Calculated properties

compound	case	functional	transition-state Bader charge of the reacting Cu atom [e]	transition-state Bader charge of the reacting Hf atom [e]
bare Cu(111)	reaction [C12H28NSi]* + HfCp(NMe2)3 → NMe2* + [C12H28NSi]Hf(C5H5)(NMe2)2* (HfCp(NMe2)3 = (cyclopentadienyl)tris(dimethylamido)hafnium) at a full inhibitor layer of (dimethylamino)dimethyl(octyl)silane (bound by SiMe2(nOct)(NMe2) → SiC12H28N* + ½ H2; 1.3 per nm²), 1.48 nm² cell	r2SCAN+rVV10	0.17	2.36